DFT results

formula	symmetry	case	functional	result
FeMn<sub>2</sub>Pt	Pmmm	lattice fixed to that of FePd<sub>2</sub>Pt	GGA-PBE	N(E) within ~0.2 eV of E<sub>F</sub> 1.351 states/eV per atom; average electron speed at the Fermi level 2.206 10⁵ m/s; spin polarization near E<sub>F</sub> -2.43 %; highest spin moment of any atom 3.210 Bohr magnetons
ScBN<sub>2</sub>	P3m1	-	r²SCAN	mean atomic volume 9.9 Å3/atom